Computed values

Calculations on the (210) symmetrical tilt boundary (Σ = 5) in copper with r2SCAN (CP2K, on a learned potential's structure, transmission mesh ang: 130) yield a specific resistance of 0.143 fΩ m².
With LDA (CP2K, on a learned potential's structure, mesh ang: 28, transmission mesh ang: 130), we obtain for the (11-22) grain boundary of ruthenium a specific resistance of 0.395 fΩ m².